Simulation summary

triclinic V6O5F19 in P1 was studied in r2SCAN+U+rVV10, where its hole density of states mass equals 10 m_e, its effective density of valence states at 300 K equals 8.3e+20 per cm³ and its distance to the next valence band of its spin equals 1.40 eV.

MnTa2S6 in P-1 was studied in r2SCAN+rVV10, where its hole density of states mass equals 3.4 m_e, its effective density of valence states at 300 K equals 1.6e+20 per cm³ and its distance to the next valence band of its spin equals 0.19 eV.

monoclinic CuPd3O8 in C2/m was studied in r2SCAN+rVV10, where its hole density of states mass equals 2.4 m_e, its effective density of valence states at 300 K equals 9.2e+19 per cm³ and its distance to the next valence band of its spin equals 0.20 eV.

triclinic Re2Sb4O13 in P-1 was studied in r2SCAN+rVV10, where its hole density of states mass equals 2.6 m_e, its effective density of valence states at 300 K equals 1e+20 per cm³ and its distance to the next valence band equals 0.17 eV.